{"formula": "Mo3VS5Se3", "sg": "P3m1", "case": "neutral Va_S defect (site 2 of 5), 36-atom cell", "xc": "r2SCAN", "density of states within about 0.4 eV of the Fermi level [states/eV per atom]": 0.164, "spin polarisation near the Fermi level [%]": -30.31, "net spin moment of the cell [μB]": 2.857, "largest spin moment on one atom [μB]": 0.953}
{"formula": "N2SI2", "sg": "P21/c", "xc": "rev-vdW-DF2", "volume [Å³ per atom]": 27.3}
{"formula": "V2Ru3Ir3", "sg": "Pm", "case": "neutral Va_Ir defect (site 2 of 3), 32-atom cell, from the pure elements", "xc": "r2SCAN+SOC", "remark": "doubtful: it includes the strain energy of another functional's geometry", "defect formation energy [eV]": 3.17}
{"formula": "zircon-type EuCrO4 (100)", "case": "3.6 Å film", "xc": "SOGGA", "net moment [μB per atom]": 1.17}
{"formula": "FePt8 (100)", "sg": "I4/mmm", "case": "8.3 Å film", "xc": "HSE06", "computed band gap [eV]": 0.00}
{"formula": "MgHf2Pt4Zn", "sg": "R-3m", "xc": "PBEsol", "computed band gap [eV]": 0.00}
{"formula": "MgY2Ni", "sg": "P4/mmm", "xc": "r2SCAN+rVV10", "density of states within about 0.4 eV of the Fermi level [states/eV per atom]": 0.693}
{"formula": "VTlF2 (11-20)", "sg": "R-3m", "case": "4.9 Å film", "xc": "HSEsol", "remark": "doubtful: this k-mesh is coarse for a metal", "work function [eV]": 2.95}
{"formula": "LiFePb2O6 (010)", "sg": "C2/c", "case": "7.9 Å film", "xc": "r2SCAN", "remark": "not the ground state", "net moment [μB per atom]": 0.31}
{"formula": "MgNi2Al (110)", "sg": "Fm-3m", "case": "8.3 Å film", "xc": "mBEEF", "density of states within about 0.2 eV of the Fermi level [states/eV per atom]": 0.477}
{"formula": "Au2Pd3Sn2", "sg": "C2/m", "xc": "r2SCAN+SOC", "density of states within about 0.4 eV of the Fermi level [states/eV per atom]": 0.341}
{"formula": "Nb3V (110)", "sg": "Fm-3m", "case": "9.1 Å film", "xc": "r2SCAN", "surface energy [J/m²]": 2.24}
{"formula": "Rb2NaScBr6", "sg": "I4/m", "case": "neutral H_i defect, 30-atom cell", "xc": "HSE06", "computed widest gap near the Fermi level [eV]": 3.719, "computed gap between filled and empty levels [eV]": 3.719, "net spin moment of the cell [μB]": 1, "largest spin moment on one atom [μB]": 0.753}
{"formula": "CdAs2", "sg": "I4122", "case": "Ru_Cd defect, 1 in 8", "xc": "AM05", "remark": "doubtful: it includes the strain energy of another functional's geometry", "substitution energy [eV]": 2.44}
{"formula": "Pd2AgAuZn", "sg": "Cmcm", "xc": "LDA", "remark": "doubtful: it includes the strain energy of another functional's geometry", "energy of mixing from Pd2Au2Zn and Pd2Ag2Zn in the I4/mmm structure [meV/atom]": -17.55}
{"formula": "EuCdSn (10-10)", "sg": "P63mc", "case": "4.2 Å film", "xc": "r2SCAN", "remark": "doubtful", "density of states within about 0.2 eV of the Fermi level [states/eV per atom]": 1.203}